Simulation summary

* ZnBeSi₂N₄ (I4̄, #82), electrons: HSE06 + spin-orbit coupling maximum power factor divided by relaxation time at 300 K with a Seebeck coefficient magnitude of at least 100 μV/K 2.9 ×10¹⁰ W/(m K² s), maximum power factor divided by relaxation time at 600 K with a Seebeck coefficient magnitude of at least 100 μV/K 8.1 ×10¹⁰ W/(m K² s), maximum power factor divided by relaxation time at 900 K with a Seebeck coefficient magnitude of at least 100 μV/K 20 ×10¹⁰ W/(m K² s)
* nickel gallium chromium selenide (NiGaCr₄Se₈) (F4̄3m, #216), calculated at 600 K: r2SCAN frequency at 50% cumulative lattice thermal conductivity 48 1/cm, frequency at 90% cumulative lattice thermal conductivity 112 1/cm
* matlockite PbClF, electrons: HSE06 + spin-orbit coupling peak relaxation-time-normalized power factor at 300 K 15 ×10¹⁰ W/(m K² s), peak relaxation-time-normalized power factor at 600 K 35 ×10¹⁰ W/(m K² s), peak relaxation-time-normalized power factor at 900 K 51 ×10¹⁰ W/(m K² s)
* vanadium cobalt arsenide (VCoAs) (Pnma, #62): r2SCAN (remark: may be too low, without LO-TO splitting) phonon cut-off frequency ν_max 324 1/cm
* ZnInGaSe₃S (P1, #1): r²SCAN+rVV10 and r²SCAN largest longitudinal piezoelectric stress constant 0.26 C m⁻², maximum d33 over all directions 4.2 pC/N, largest shear piezoelectric modulus d 8.3 pC/N, magnitude of the hydrostatic piezoelectric strain constant 0.3 pC/N, maximum longitudinal piezoelectric voltage coefficient g33* 48.7 mV m/N, maximum piezoelectric coupling k² for the thickness mode 0.9 %
* zinc gallium sulfide (ZnGa₂S₄) (P4̄2m, #111), calculated at 600 K: r2SCAN frequency at 50% cumulative lattice thermal conductivity for 100 nm grains 69 1/cm, frequency at 90% cumulative lattice thermal conductivity for 100 nm grains 121 1/cm
* Ba(OH)₂·3H₂O (Pnma, #62), electrons: HSE06 + spin-orbit coupling peak relaxation-time-normalized power factor at 300 K 2.8 ×10¹⁰ W/(m K² s), peak relaxation-time-normalized power factor at 600 K 7.9 ×10¹⁰ W/(m K² s), peak relaxation-time-normalized power factor at 900 K 15 ×10¹⁰ W/(m K² s)
* neodymium selenide (NdSe₂) (P2₁/c, #14), calculated at 600 K: r²SCAN+rVV10 frequency at 50% cumulative lattice thermal conductivity for 100 nm grains 54 1/cm, frequency at 90% cumulative lattice thermal conductivity for 100 nm grains 125 1/cm